Task: estimate the r2SCAN molecular dynamics result for the recoil ejection of F from the surface of Si(100)-(2×1), with one Cl on each dimer atom, then modified (Cl replaced by F: 6.8 per nm²) (kick along the outward normal to the F atom, which has 1 F-Si bond to the surface and is outermost, 1.18 nm² cell at 0 K, one trajectory after a recoil of 6.915 eV).
Answer: potential energy gained by the system at time 6.73 fs 1.65 eV, potential energy gained by the system at time 14.89 fs 3.40 eV, potential energy gained by the system at time 25.4 fs 4.63 eV, potential energy gained by the system at time 36.56 fs 5.37 eV, potential energy gained by the system at time 53.1 fs 5.86 eV and potential energy gained by the system at time 72.29 fs 5.93 eV